TaPd2Se4 [Pmc21]
functional: r²SCAN+rVV10
calculated density: 7.87 g/cm^3
energy above the convex hull of competing phases: 36 meV atom⁻¹
cohesive energy per atom: 4.63 eV atom⁻¹
density of states at the Fermi level: 0.07 per eV per atom

Ag3VO4 [C2/c]
functional: r2SCAN
total magnetic moment per atom: 0.00 μB/atom

LaCoInO5 [Pnma]
functional: r²SCAN+U
remark: the magnetic order is undecided
highest magnetic moment on any atom: 2.33 μB
J_s: 0.32 T
absolute DOS spin polarization at E_F: 98 %
FM stabilisation energy against the most favourable competing order: 0.0 meV per magnetic atom

Mg2MoO5 [C2/c]
functional: r2SCAN
formation energy from the elements: -2.57 eV atom⁻¹

VSBr [P21/m], (1 0 -2) surface
functional: r²SCAN+rVV10
surface energy σ: 0.28 J/m²

GaAsSe [Pm]
functional: AFQMC on cohesion (with the RPA's size correction)
E_coh (AFQMC): 3.28 eV atom⁻¹
relative correlation contribution to the cohesive energy: 52 %

V2AlAs3 [P3m1]
functional: r²SCAN+rVV10
formation energy from the elements: -0.47 eV atom⁻¹

Nb2V4O9 [Cc], (13-6) surface
functional: r2SCAN
surface energy σ: 1.44 J/m²